DFT results

HSE06-D3(BJ)//r2SCAN+rVV10 run on (101)-oriented alpha-cristobalite SiO2 with a silanol number of 4.9 OH/nm2 (all single silanols), reaction O-GaEt2* + N2H4 → O-GaEt(NHNH2)* + C2H6 (co-reactant's ligand exchange; following O-H* + GaEt3 → O-GaEt2* + C2H6; the grafted Ga is bonded to one O and one OH of the surface), 1.63 nm² cell (remark: not checked against measurements; includes a rearrangement of the surface) finished: reactant adsorption energy (negative if bound) = -1.15 eV